Within GGA-PBE, Ge3Si in R3m (biaxial ε_∥ = -1%, (10-10) plane) (remark: doubtful: the gap is so narrow that the bands may be inverted) is found to have a CBM effective mass of 0.04 m0.

Within r²SCAN, In5ScN6 in R3 is found to have a CBM effective mass of 0.13 m0.

Within GGA-PBEsol, MnO2 in P42nm is found to have a CBM effective mass of 1.24 m0.

PbSiO4 in I-4 was studied in GGA-PBEsol, where its CBM effective mass equals 0.78 m0.